WRuO4 (space group P-421m, tetragonal), under biaxial strain of +3% in the (001) plane / GGA-PBEsol / volume 11.0 Å³/atom
Ba2HfTiO6 (space group Pmm2, orthorhombic) / GGA-PBEsol / volume 13.6 Å³/atom